DFT results

Q: What does r2SCAN give for the O-O pair (O_P–O_P) in zinc-blende GaP (net charge -2 e) (remark: such values missed their lab check, which had only other elements; one k-point can split like atoms by about 0.3 eV)?
A: The P 2p XPS binding energy shift from the pristine host (initial-state approximation, one atom 4.7 Å away from the defect center) is -0.82 eV, the P 2p XPS binding energy shift from the pristine host (initial-state approximation, one atom 4.9 Å away from the defect center) is -0.75 eV, the P 2p XPS binding energy shift from the pristine host (initial-state approximation, one atom 5.1 Å away from the defect center) is -0.49 eV, the Ga 2p XPS binding energy shift from the pristine host (initial-state approximation, one atom 5.1 Å away from the defect center) is -0.70 eV, the P 2p XPS binding energy shift from the pristine host (initial-state approximation, one atom 5.2 Å away from the defect center) is -0.70 eV and the P 2p XPS binding energy shift from the pristine host (initial-state approximation, one atom 5.7 Å away from the defect center) is -0.44 eV.